Computed values

When the (130) surface of CaW4C4 (I4/m) is calculated with DFT-PBEsol, the vacuum work function is 4.08 eV. When the (101) surface of Sr3BiF4 (P4/mmm) is calculated with DFT (r2SCAN), the vacuum work function is 2.98 eV. We ran r²SCAN+rVV10 on the (110) facet of Ba2ZnTaO6 (Fm-3m, #225) and found that its vacuum work function is 6.10 eV. When the (01-12) facet of Mg2Rh3Sb (R-3m, #166) is calculated with DFT-PBEsol, the vacuum work function is 4.34 eV. When the (331) facet of W-phase YMgZn2 is calculated with DFT (r2SCAN), the vacuum work function is 3.82 eV. When the (110) facet of L10 MgIn is calculated with r²SCAN+rVV10, the vacuum work function is 4.02 eV. We ran r²SCAN+rVV10 on the (011) facet of AuGa (Pnma, #62) and found that its vacuum work function is 4.44 eV. When the (110) facet of Fe3Pd (Fm-3m, #225) is calculated with DFT (r2SCAN), the vacuum work function is 4.65 eV. We ran DFT (r2SCAN) on the (10-14) surface of Ga2Al3 (R-3m) and found that its vacuum work function is 4.18 eV. When the (100) facet of Ir4Si5 (P21/m, #11) is calculated with DFT (r2SCAN), the vacuum work function is 4.65 eV. We ran DFT (r2SCAN) on the (0001) facet of SmNiP (P63/mmc, #194) (treated as non-magnetic) and found that its vacuum work function is 2.41 eV. When the (102) facet of CaAu2Si2 (I4/mmm, #139) is calculated with DFT-PBEsol, the vacuum work function is 4.01 eV.